formula & space group & system & theory & result \\
\hline
Ga$_{5}$AlAs$_{2}$Sb$_{4}$ & #6 & neutral vacancy on the antimony sublattice (VSb) (site 3 of 4), periodic cell with 24 atoms & HSE06 hybrid DFT & calculated energy gap between occupied and unoccupied states 0.000 eV \\
FeB4O7 & Cmcm & - & HSE06 hybrid DFT & calculated energy gap between occupied and unoccupied states 3.876 eV; largest single-site spin moment (m$_{max}$) 3.696 μ_B \\
RuAl2 & I4/mmm & Pd substituting for Al, 10% Pd & HSE06 hybrid DFT & calculated energy gap between occupied and unoccupied states 0.000 eV \\
NaInSeTe & #9 & substitutional bismuth on the tellurium site (BiTe), 1 of 8 replaced & HSE06 hybrid DFT & calculated energy gap between occupied and unoccupied states 1.096 eV; total magnetic moment per cell 1 μ_B; largest single-site spin moment (m$_{max}$) 0.355 μ_B \\
Hf$_{3}$S$_{2}$SeTe$_{3}$ & #157 & neutral selenium-on-tellurium antisite defect (SeTe), periodic cell with 27 atoms & r²SCAN+rVV10 & calculated energy gap between occupied and unoccupied states 0.179 eV \\
HfPtSi & #62 & substitutional germanium on the silicon site (GeSi), 1 of 8 replaced & r2SCAN meta-GGA & calculated energy gap between occupied and unoccupied states 0.000 eV \\
In$_{3}$N$_{2}$P & #1 & neutral indium self-interstitial (In$_{i}$), periodic cell with 24 atoms & vdW-DF3-opt2 & calculated energy gap between occupied and unoccupied states 0.000 eV \\
Bi$_{2}$SbGaTe$_{6}$ & - & substitutional phosphorus on the tellurium site (PTe) (site 5 of 6) in a sheet, 1 of 12 replaced & r²SCAN+SOC & calculated energy gap between occupied and unoccupied states 0.000 eV \\